Calculated properties

IGZO [P2/m], tungsten–hafnium defect pair (W_In–Hf_In), cation-ordered, two In sites, one 6-fold O-coordinated at a mean 2.19 Å, the other 6-fold O-coordinated at a mean 2.19 Å, total moment 1 μB (charge +3) and 2 μB (charge +2), metastable at charge +3 by HSE06 (remark: the pair isn't bound at some charges) -> transition level above valence band (+3/+2) 2.31 eV, transition level below conduction band (+3/+2) 0.71 eV
tetragonal germanium dioxide, vanadium dopant on a germanium site by G0W0@r2SCAN + r2SCAN relaxation energies (remark: less sure for a partly filled d or f shell; the host's gap may be too narrow; not converged with the cell's size; not checked against measurements) -> transition level above valence band (+1/0) 1.38 eV
sphalerite zinc selenide, rhodium dopant on a zinc site (Rh_Zn) by r2SCAN with HSE06 band edges (remark: less sure for a partly filled d or f shell; a charge may not be stable; the host's gap may be too narrow) -> transition level above valence band (+2/+1) 0.11 eV, transition level below conduction band (+2/+1) 2.31 eV
zinc-blende cadmium sulfide [F4̄3m], lithium interstitial (Liᵢ) by r2SCAN with HSE06 band edges + a hydrogenic model with r2SCAN's band mass (remark: a lower state may be missing) -> transition level above valence band (+1/0) 2.08 eV, transition level below conduction band (+1/0) 0.03 eV [experiment: CdS (P63mc): defect level below the conduction band = 28 meV (for Li, donor, interstitial), defect level below the conduction band = 28.6 meV (for Li, donor, interstitial)]
carbon [Fd3̄m], substitutional zirconium impurity (Zr_C), spin state with total moment 1 μB for defect charge +1 and 0 μB for defect charge 0 by r2SCAN (remark: this method missed its lab check) -> transition level above valence band (+1/0) 0.12 eV, transition level below conduction band (+1/0) 4.24 eV
stibnite (antimony trisulfide), tungsten interstitial (Wᵢ) by DD-RSH-CAM (remark: a lower state may be missing; spin-orbit coupling matters here, and is left out; less sure for a partly filled d or f shell; this method missed its lab check) -> transition level above valence band (+5/+3) 0.77 eV, transition level below conduction band (+5/+3) 1.04 eV, transition level above valence band (-1/-2) 1.43 eV, transition level below conduction band (-1/-2) 0.38 eV
alpha-gallium nitride, zinc–magnesium defect pair (Zn_Ga–Mg_Ga), spin state with total moment 1 μB for defect charge -1 and 0 μB for defect charge -2 by DD-r2SCAN (remark: the pair isn't bound at some charges) -> transition level above valence band (-1/-2) 1.29 eV, transition level below conduction band (-1/-2) 2.41 eV
CO on S's site in free-standing monolayer 1T-HfS2 by r2SCAN+rVV10 (remark: the same atoms are lower as another defect; such values missed their lab check) -> transition level above valence band (0/-1) 1.21 eV, transition level below conduction band (0/-1) 0.42 eV, transition level relative to the vacuum level (0/-1) -5.50 eV, transition level above valence band (+2/0) 0.70 eV, transition level below conduction band (+2/0) 0.93 eV, transition level relative to the vacuum level (+2/0) -6.01 eV